Simulation summary

CuMnFeO3 [P21/m]
functional: r2SCAN
shear modulus G: 35 GPa
Young's modulus E: 97 GPa

tetragonal Cu$_4$GeO$_4$ [P4$_2$/n, No. 86]
functional: r2SCAN
net magnetic moment μ: 0.00 Bohr magnetons per atom

trigonal FeTe$_2$ [P$\bar{3}$m1, No. 164]
functional: rev-vdW-DF2
formation enthalpy: -0.08 eV atom⁻¹
expt.: FeTe2 (ε, Pnnm): formation enthalpy -17.3 kcal/mol, or -0.25 eV/atom (298 K)

monoclinic CsScS$_2$ [C2/c, No. 15]
functional: G₀W₀@r2SCAN
lowest direct r2SCAN+G0W0 bandgap: 4.94 eV
minimum direct gap minus fundamental gap from G0W0 on top of r2SCAN: 0.21 eV

TeF4 [P41]
functional: diffusion Monte Carlo on cohesion (with LDA's fixed nodes)
diffusion Monte Carlo cohesive energy: 3.21 eV atom⁻¹

CsLiFeCrV2O9 [P21/m]
functional: r2SCAN
B$_0$: 54 GPa

trigonal BiNbO$_4$ [P3$_2$, No. 145]
functional: r2SCAN
crystal density: 5.14 g/cm³
cohesive energy of the solid: 5.53 eV atom⁻¹
expt.: BiNbO4 (phase not stated): density 7.297 g/cm³ (from XRD lattice parameters)

cubic La$_2$AgIn [Fm$\bar{3}$m, No. 225]
functional: r2SCAN
calculated bandgap: 0.00 eV

triclinic LaCrNbO$_7$ [P$\bar{1}$, No. 2], spin polarization neglected
functional: r2SCAN+rVV10
calculated bandgap: 2.79 eV

Li3YMn2Zr2N6 [P3m1]
functional: r2SCAN
largest local moment: 3.56 μB
magnetic polarization J: 0.00 T
FM stabilisation energy against the most favourable competing order: -327 meV per magnetic atom

Fe2TcO5 [P-3c1]
functional: r2SCAN+U
largest local moment: 3.94 μB
magnetic polarization J: 0.00 T

trigonal Ag$_4$NiTe$_4$ [P$\bar{3}$m1, No. 164]
functional: r2SCAN+rVV10
mean atomic volume: 25.4 Å³ per atom